DFT results

Formula, Space group, Case, Functional, Result
MnScAsO, P4/nmm, -0.5% biaxial strain in the (001) plane, PBEsol+SOC, D(E) averaged from about 0.2 eV below to about 0.2 eV above E_F 0.474 states/eV per atom; largest atomic spin magnetic moment 1.931 Bohr magnetons; largest absolute orbital contribution to an atom's magnetic moment 0.031 Bohr magnetons
Ru2Ni, P-3m1, +1.6% biaxial strain in the (0001) plane, GGA-PBEsol, "D(E) averaged from about 0.2 eV below to about 0.2 eV above E_F 1.425 states/eV per atom; mean Fermi velocity ⟨v_F⟩ 3.557 10⁵ m/s; isotropically averaged Drude plasma energy 7.247 eV; ab-plane unscreened plasma frequency 7.864 eV; ħω_p,c 5.818 eV; orientation-averaged ρλ product 4.433 10⁻¹⁶ Ω m²"